* trigonal BaMg2Sb2(0001) on a hexagonal CaAgAs(10-10) substrate: r2SCAN+rVV10 interfacial work of separation 1.19 J/m2, shortest nearest-neighbor distance across the interface 2.58 angstrom, interface dipole -0.516 eV
* Pm-3m SmRh(111) on P63/mmc Ru(0001): r2SCAN+rVV10 interfacial work of separation 3.70 J/m2, shortest nearest-neighbor distance across the interface 2.69 angstrom, CPD -1.50 eV